Task: estimate the ωB97X-D3(BJ) result for gaseous GeH2(iPr) (name: dihydrido(isopropyl)germanium).
Answer: net Hirshfeld charge on the Ge atom 0.19 e, Hirshfeld atomic charge of each terminal H bound to the Ge centre -0.07 e, iPr group charge (Hirshfeld) -0.05 e, unpaired spin population on germanium from Hirshfeld analysis 0.79, unpaired spin population on each terminal H of the central Ge from Hirshfeld analysis 0.05 and Hirshfeld spin population on the isopropyl ligand 0.11

Q: What does r2SCAN+rVV10 give for tricarbonyl(trimethylenemethane)ruthenium adsorbed on a full inhibitor layer of butylamine (bound by BuNH2 → C4H10N* + ½ H2; 2.5 per nm²), less one molecule per cell, on bare Ru(0001) (1.57 nm² cell) (remark: not checked against measurements)?
A: The molecular adsorption energy, E(surface + molecule) − E(surface) − E(molecule) is -3.99 eV.